Computed values

formula & system & theory & remark & result \\
\hline
Si(111):H (1 H per top Si) + 1.7 HCl/nm² & recoil ejection of H from the surface, outermost H atom with 1 H-Si bond to the surface, recoil along the outward surface normal, 1.15 nm² cell, 0 K & RPBE on r²SCAN geometries & the same calculation in r2SCAN missed its lab check on differences between elements' cohesive energies & neutral H removal energy at frozen geometry 3.48 eV \\
Cl-modified TiN(100) (N → 3 Cl, 2.8 per nm²), initially bare & recoil ejection of TiCl2 from the surface, outward kick normal to the surface on all of TiCl2 including shared ligands, 3 Ti-N and 5 Cl-Ti bonds to the surface, Ti 2.69 Å below the highest atom, A = 0.71 nm², T = 0 K & r²SCAN+rVV10 on r²SCAN geometries & not checked against measurements & frozen-fragment dissociation energy for loss of neutral TiCl2 9.80 eV \\
amorphous InGaZnO4 bearing OH, reconstructed and then loaded with 3.4 HF per square nanometre & recoil ejection of ZnF from the surface, outward kick normal to the surface on all of ZnF including shared ligands, 3 Zn-O and 1 F-Zn bonds to the surface, Zn 1.29 Å below the highest atom, A = 1.16 nm², T = 0 K & PBEsol on r²SCAN geometries & not checked against measurements; a learned potential made the glass & frozen-fragment dissociation energy for loss of neutral ZnF 7.52 eV \\
amorphous HfO2 with 2 F substituted for each O at 7.5 per nm², from the bare surface & recoil ejection of HfF from the surface, outward-normal kick to the whole HfF group, 1 Hf-O and 5 Hf-F bonds to the surface, Hf 2.21 Å below the highest atom, 1.19 nm² cell, 0 K & PBEsol on r²SCAN geometries & not checked against measurements; a learned potential made the glass & frozen-fragment dissociation energy for loss of neutral HfF 21.07 eV \\
initially clean Al(110) surface with Br at a coverage of 4.4 × 10¹⁴ cm⁻² & recoil ejection of AlBr from the surface, AlBr recoiling as a unit along the outward normal, bound to the surface by 7 Al–Al bonds, its Al initially 2.31 Å below the uppermost atom, 0.90 nm² supercell at 0 K & r²SCAN & this method missed its lab check on differences between elements' cohesive energies & frozen-fragment dissociation energy for loss of neutral AlBr 2.52 eV \\
initially clean Cu(111) surface with H at a coverage of 18.2 × 10¹⁴ cm⁻² & recoil ejection of Cu from the surface, 0 K, 0.66 nm² cell, Cu kicked outward along the normal, 9 Cu-Cu and 3 Cu-H bonds to the surface, 0.85 Å below the topmost atom & r²SCAN+rVV10 on r²SCAN geometries & the same calculation in r2SCAN missed its lab check on differences between elements' cohesive energies & neutral Cu removal energy at frozen geometry 5.58 eV \\
bare zinc-blende ZnS(110) & recoil ejection of S from the surface, S bonded to 4 Zn atoms of the slab and 2.05 Å lower than the highest atom, initial velocity along the outward normal, 1.22 nm² supercell, T = 0 K & r²SCAN+rVV10 on r²SCAN geometries & not checked against measurements & neutral S removal energy at frozen geometry 7.53 eV \\
initially clean Mo(100) surface with N at a coverage of 2.5 × 10¹⁴ cm⁻² & recoil ejection of N from the surface, N knocked outward at 0° to the surface normal, no atom higher, 5 N-Mo bonds to the substrate, 0.79 nm² supercell at 0 K & PBEsol on r²SCAN geometries & the same calculation in r2SCAN missed its lab check on differences between elements' cohesive energies & neutral N removal energy at frozen geometry 8.41 eV \\